Task: estimate the PET-MAD-S 1.6 (machine-learned potential) result for Ta2Ti2CN (space group P-3m1).
Answer: C44 78.14 GPa, isotropic Poisson ratio (VRH) 0.279, longitudinal wave speed c_L in a polycrystal 5.813 km s⁻¹, transverse acoustic velocity v_T in polycrystalline form 3.216 km s⁻¹ and Debye characteristic temperature from elastic data 452.1 K

Q: What does MACE-MPA-0 (machine-learned potential) give for Br1 Cs2 I1 Na2 Se1 (space group I4mm, No. 107)?
A: The C44 is 1.81 GPa, the isotropic Poisson ratio (VRH) is 0.282, the longitudinal wave speed c_L in a polycrystal is 2.091 km s⁻¹, the transverse acoustic velocity v_T in polycrystalline form is 1.152 km s⁻¹ and the Debye characteristic temperature from elastic data is 107.0 K.

Task: estimate the SevenNet-l3i5 (machine-learned potential) result for Rh₂AgCu₃ intermetallic (space group P4/mmm, No. 123) (remark: doubtful: it relaxed to a cell whose proportions differ from the given one's by over 8%).
Answer: C44 89.02 GPa, isotropic Poisson ratio (VRH) 0.376, longitudinal wave speed c_L in a polycrystal 4.655 km s⁻¹, transverse acoustic velocity v_T in polycrystalline form 2.072 km s⁻¹ and Debye characteristic temperature from elastic data 290.6 K

Q: What does PET-OMAD-S (machine-learned potential) give for Ag2 Ba1 Mg1 O8 V2 (space group P3̄, No. 147)?
A: The C44 is 28.89 GPa, the isotropic Poisson ratio (VRH) is 0.346, the longitudinal wave speed c_L in a polycrystal is 4.938 km s⁻¹, the transverse acoustic velocity v_T in polycrystalline form is 2.394 km s⁻¹ and the Debye characteristic temperature from elastic data is 337.7 K.

Q: What does SevenNet-0 (machine-learned potential) give for ScCd2BiO6 (space group R3)?
A: The C44 is 55.14 GPa, the isotropic Poisson ratio (VRH) is 0.325, the longitudinal wave speed c_L in a polycrystal is 5.345 km s⁻¹, the transverse acoustic velocity v_T in polycrystalline form is 2.722 km s⁻¹ and the Debye characteristic temperature from elastic data is 381.4 K.

Task: estimate the MACE-MPA-0 (machine-learned potential) result for hafnium vanadium phosphide (HfV₃P₂) (space group I4mm, No. 107).
Answer: C44 80.09 GPa and isotropic Poisson ratio (VRH) 0.296

Task: estimate the MACE-MPA-0 (machine-learned potential) result for TaPdCu intermetallic (space group P6̄m2, No. 187).
Answer: C44 34.96 GPa, isotropic Poisson ratio (VRH) 0.351, longitudinal wave speed c_L in a polycrystal 4.615 km s⁻¹, transverse acoustic velocity v_T in polycrystalline form 2.209 km s⁻¹ and Debye characteristic temperature from elastic data 299.6 K

Q: What does PET-OMAD-S (machine-learned potential) give for indium gallium aluminum nitride (InGa₃Al₃N₇) (space group R3m, No. 160)?
A: The C44 is 77.31 GPa, the isotropic Poisson ratio (VRH) is 0.277, the empirically estimated Vickers hardness is 13.96 GPa, the longitudinal wave speed c_L in a polycrystal is 7.615 km s⁻¹, the transverse acoustic velocity v_T in polycrystalline form is 4.230 km s⁻¹ and the Debye characteristic temperature from elastic data is 620.5 K.

Task: estimate the SevenNet-0 (machine-learned potential) result for Sr2BaCd (space group P4mm).
Answer: C44 5.94 GPa, isotropic Poisson ratio (VRH) 0.317, longitudinal wave speed c_L in a polycrystal 2.441 km s⁻¹, transverse acoustic velocity v_T in polycrystalline form 1.264 km s⁻¹ and Debye characteristic temperature from elastic data 117.2 K

Q: What does SevenNet-0+D3(BJ) (machine-learned potential) give for sodium gallium germanide (NaGaGe) (space group P6₃/mmc, No. 194) (remark: doubtful: it relaxed to a cell whose proportions differ from the given one's by over 8%)?
A: The C44 is 11.72 GPa, the isotropic Poisson ratio (VRH) is 0.330, the longitudinal wave speed c_L in a polycrystal is 3.538 km s⁻¹, the transverse acoustic velocity v_T in polycrystalline form is 1.784 km s⁻¹ and the Debye characteristic temperature from elastic data is 212.6 K.

Task: estimate the hybrid DFT (HSE06) result for Ta₂WCo intermetallic (space group Fm3̄m, No. 225).
Answer: C44 110.3 GPa, maximum site-projected spin moment 1.806 μ_B, isotropic Poisson ratio (VRH) 0.290, longitudinal wave speed c_L in a polycrystal 4.836 km s⁻¹, transverse acoustic velocity v_T in polycrystalline form 2.630 km s⁻¹ and Debye characteristic temperature from elastic data 347.0 K

Task: estimate the GFN1-xTB (tight binding) result for Be3 Cd1 Se1 Te3 (space group R3m, No. 160).
Answer: C44 27.47 GPa, isotropic Poisson ratio (VRH) 0.278, longitudinal wave speed c_L in a polycrystal 4.696 km s⁻¹, transverse acoustic velocity v_T in polycrystalline form 2.605 km s⁻¹ and Debye characteristic temperature from elastic data 302.6 K

Task: estimate the EAM (force field) result for WMo₂Al intermetallic (space group P4₂/mmc, No. 131).
Answer: C44 92.63 GPa, isotropic Poisson ratio (VRH) 0.305, longitudinal wave speed c_L in a polycrystal 6.192 km s⁻¹, transverse acoustic velocity v_T in polycrystalline form 3.279 km s⁻¹ and Debye characteristic temperature from elastic data 428.2 K

Task: estimate the PET-OMAD-S (machine-learned potential) result for TaWRu₆ intermetallic (space group P4/mmm, No. 123).
Answer: C44 186.2 GPa, isotropic Poisson ratio (VRH) 0.290, longitudinal wave speed c_L in a polycrystal 5.852 km s⁻¹, transverse acoustic velocity v_T in polycrystalline form 3.182 km s⁻¹ and Debye characteristic temperature from elastic data 437.6 K

Task: estimate the EAM (force field) result for ZrNiCuAl intermetallic (space group P6₃mc, No. 186).
Answer: C44 29.34 GPa, isotropic Poisson ratio (VRH) 0.392, longitudinal wave speed c_L in a polycrystal 4.651 km s⁻¹, transverse acoustic velocity v_T in polycrystalline form 1.963 km s⁻¹ and Debye characteristic temperature from elastic data 264.9 K

Task: estimate the DFT-PBEsol result for magnesium copper phosphide (MgCuP) (space group F4̄3m, No. 216).
Answer: C44 41.13 GPa, isotropic Poisson ratio (VRH) 0.297, longitudinal wave speed c_L in a polycrystal 5.883 km s⁻¹, transverse acoustic velocity v_T in polycrystalline form 3.159 km s⁻¹ and Debye characteristic temperature from elastic data 416.8 K

Q: What does SevenNet-0 (machine-learned potential) give for B1 In1 P1 Sb1 (space group R3m, No. 160) (remark: doubtful: it relaxed to a cell whose proportions differ from the given one's by over 8%)?
A: The C44 is 4.69 GPa, the isotropic Poisson ratio (VRH) is 0.405, the longitudinal wave speed c_L in a polycrystal is 3.161 km s⁻¹, the transverse acoustic velocity v_T in polycrystalline form is 1.262 km s⁻¹ and the Debye characteristic temperature from elastic data is 152.9 K.

Q: What does PET-MAD-S 1.6 (machine-learned potential) give for ScPt₂In intermetallic (space group P4/mmm, No. 123)?
A: The C44 is 52.34 GPa and the isotropic Poisson ratio (VRH) is 0.388.

Q: What does DFT-PBEsol give for BaMg intermetallic (space group Pm3̄m, No. 221)?
A: The C44 is 19.50 GPa, the isotropic Poisson ratio (VRH) is 0.216, the longitudinal wave speed c_L in a polycrystal is 3.188 km s⁻¹, the transverse acoustic velocity v_T in polycrystalline form is 1.918 km s⁻¹ and the Debye characteristic temperature from elastic data is 185.9 K.

Task: estimate the PET-OMat-S (machine-learned potential) result for N1 P1 Ti2 (space group P6₃/mmc, No. 194).
Answer: C44 171.5 GPa, isotropic Poisson ratio (VRH) 0.232, longitudinal wave speed c_L in a polycrystal 8.620 km s⁻¹, transverse acoustic velocity v_T in polycrystalline form 5.092 km s⁻¹ and Debye characteristic temperature from elastic data 728.4 K

Task: estimate the PET-OMat-S (machine-learned potential) result for CoCu₂In₂ intermetallic (space group P3m1, No. 156).
Answer: C44 43.46 GPa, isotropic Poisson ratio (VRH) 0.359, longitudinal wave speed c_L in a polycrystal 4.005 km s⁻¹, transverse acoustic velocity v_T in polycrystalline form 1.878 km s⁻¹ and Debye characteristic temperature from elastic data 246.6 K

Q: What does PET-MAD-S 1.6 (machine-learned potential) give for Cd1 Ga1 P1 Se1 (space group R3m, No. 160)?
A: The C44 is 26.31 GPa, the isotropic Poisson ratio (VRH) is 0.288, the longitudinal wave speed c_L in a polycrystal is 4.505 km s⁻¹, the transverse acoustic velocity v_T in polycrystalline form is 2.458 km s⁻¹ and the Debye characteristic temperature from elastic data is 282.9 K.

Q: What does PET-MAD-S 1.6 (machine-learned potential) give for K₂ZnSnBi₂ intermetallic (space group P3m1, No. 156) (remark: doubtful: the cell is unstable against strain in DFT)?
A: The C44 is 1.73 GPa and the isotropic Poisson ratio (VRH) is 0.349.

Q: What does PET-MAD-S 1.6 (machine-learned potential) give for Sr2RuN2 (space group I4/mmm)?
A: The C44 is 29.25 GPa, the isotropic Poisson ratio (VRH) is 0.321, the longitudinal wave speed c_L in a polycrystal is 4.420 km s⁻¹, the transverse acoustic velocity v_T in polycrystalline form is 2.271 km s⁻¹ and the Debye characteristic temperature from elastic data is 282.8 K.